Q: What does r2SCAN+D3(BJ) give for BaSrCa2O8 (C2/m) (remark: doubtful)?
A: The CBM effective mass is 0.82 m₀.

Task: estimate the BLYP result for BaLuO2Cl (#99).
Answer: CBM effective mass 0.42 m₀

Q: What does HLE16 give for HgZn3S3Se (P3m1)?
A: The CBM effective mass is 0.25 m₀.

Task: estimate the DFT-PBEsol result for GaAlP2 (R3m).
Answer: CBM effective mass 0.25 m₀

Q: What does DFT-PBEsol give for BiGaO3 (bismuth gallium oxide) (#8)?
A: The CBM effective mass is 0.37 m₀.

Q: What does DFT-PBEsol give for Zn7S2Se2Te3 (#160)?
A: The CBM effective mass is 0.10 m₀.

Task: estimate the HSE06+D3(BJ) result for SiBiSe3 (#148).
Answer: CBM effective mass 0.17 m₀

Q: What does DFT-HSE06 give for GaB2P2Sb (#156)?
A: The CBM effective mass is 0.31 m₀.

Task: estimate the r2SCAN+rVV10 result for MgGeZn2SO3 (#25) (remark: doubtful).
Answer: CBM effective mass 0.64 m₀

Q: What does DFT-r2SCAN give for LiHfRhSi (lithium hafnium rhodium silicide) (#216) (remark: doubtful)?
A: The CBM effective mass is 1.03 m₀.

Q: What does DFT-r2SCAN give for ordered Rb1.5K0.5Se (#115)?
A: The CBM effective mass is 0.33 m₀.

Task: estimate the mBJ result for PtTeO4 (I-4).
Answer: CBM effective mass 0.65 m₀

Q: What does SCAN+rVV10 give for In2PbCl2Br2 (#12)?
A: The CBM effective mass is 0.58 m₀.

Task: estimate the MS-PBEl result for In3Ga2Al2As7 (R3m).
Answer: CBM effective mass 0.04 m₀

Task: estimate the DFT-r2SCAN result for BaAgBiTe3 (P21/m).
Answer: CBM effective mass 0.25 m₀

Task: estimate the AM05 result for CaAl2Te4 (calcium aluminum telluride) (#97).
Answer: CBM effective mass 0.29 m₀

Task: estimate the DFT-PBEsol result for BaSiSe3 (#12) (remark: doubtful).
Answer: CBM effective mass 0.70 m₀

Task: estimate the DFT-HSE06 result for MgCdZnMoO6 (R3) (remark: doubtful).
Answer: CBM effective mass 1.57 m₀

Q: What does SCAN+rVV10 give for GaSbO4 (#12)?
A: The CBM effective mass is 0.25 m₀.

Task: estimate the DFT-PBEsol result for Mg4Cd2Te3S3 (P1).
Answer: CBM effective mass 0.18 m₀

Q: What does DFT-r2SCAN give for CaMg5N4 (C2)?
A: The CBM effective mass is 0.20 m₀.

Q: What does DFT-r2SCAN give for Ag2CaSrCl6 (R3)?
A: The CBM effective mass is 0.43 m₀.

Task: estimate the r2SCAN+D3(BJ)-ATM result for SrCaZnTeO6 (#8).
Answer: CBM effective mass 0.41 m₀

Task: estimate the DFT-r2SCAN result for B2S3 (Cmc21).
Answer: CBM effective mass 0.52 m₀